Calculated properties

Formula; Symmetry; Case; Theory; Remark; Defect formation energy [eV]
zinc titanium nitride; I-42d, No. 122; neutral zinc vacancy defect, 40-atom cell, from the pure elements; r2SCAN+D3(BJ)-ATM; -; 5.64
Ni9Fe2Cr; P4/mmm, No. 123; neutral nickel vacancy defect (site 3 of 4), 48-atom cell, from the pure elements; r2SCAN meta-GGA; -; 1.87
HfPt4In; P21/m; neutral In-on-Hf antisite, 24-atom cell, from the pure elements; r2SCAN+SOC; doubtful: it includes the strain energy of another functional's geometry; 2.62
Sr2Cu2SSeF2; P4mm; neutral S-on-Cu antisite, 32-atom cell, from the pure elements; r2SCAN+D3(BJ); doubtful: it includes the strain energy of another functional's geometry; 1.48
CoRuMg2Sb2; C2/c, No. 15; neutral cobalt vacancy defect, 24-atom cell, from the pure elements; DFT (PBEsol); -; 0.15
TiNbCSn; P-3m1, No. 164; neutral carbon vacancy defect (next to 6 Nb), 32-atom cell, from the pure elements; r2SCAN+SOC; -; 2.14
MnRb4Br6; R-3c, No. 167; neutral rubidium vacancy defect (8-fold site), 44-atom cell, from the pure elements; HSE06 hybrid DFT; doubtful: it includes the strain energy of another functional's geometry; 4.73
Fe5GaP; P4/mmm; neutral Fe-on-P antisite, 28-atom cell, from the pure elements; MACE-MPA-0 (machine-learned potential); -; 2.57